Sc2Mg3Cu2 (Cmmm) / DFT-r2SCAN / real part of the relative permittivity at 633 nm -16 / optical dielectric constant (imaginary part, 633 nm) 13
CsLi2Cd2Cl7 (I4/mmm) / r2SCAN+rVV10 / electron effective mass for density of states calculations 0.60 m_0 / Nc at 300 K 1.2e+19 per cm³ / energy separation to the next conduction band 1.22 eV / hole mass 1.8 m_0 / density-of-states mass md* for holes 6.6 m_0 / valence band effective density of states Nv at 300 K 4.2e+20 per cm³